Calculated properties

Calculations on the reaction Si$_{3}$H$_{8}$* → SiH$_{3}$SiH$_{2}$* + SiH$_{3}$* on Si-terminated CoSi$_{2}$(111) precovered with 6.3 CH$_{2}$CHCH$_{2}$ per nm² (surface cell area 1.12 nm²) with harmonic transition-state theory on optB88-vdW//rev-vdW-DF2 (remark: the same calculation in rev-vdW-DF2 missed its lab check on clean surfaces' barriers; the surface itself rearranges; the layer rearranges into a higher form than its reference, and a lower one may exist; the search may have missed a lower arrangement of the layer; no saddle, and the path may rise further) yield a log10 of the backward rate constant in s⁻¹ (300 °C, per site at unit coverages) of 4.3. Calculations on the reaction SiH4* → SiH3* + H* on Si-terminated PtSi(011) (axes b < a < c) precovered with 15.8 Si per nm² (1.58 nm² cell) with harmonic transition-state theory on RPBE//rev-vdW-DF2 (remark: the surface itself rearranges; the layer rearranges into a lower form than its reference; an adsorbed state may be short-lived; the search may have missed a lower arrangement of the layer) yield a log10 of the backward rate constant in s⁻¹ (300 °C, per site at unit coverages) of -2.0.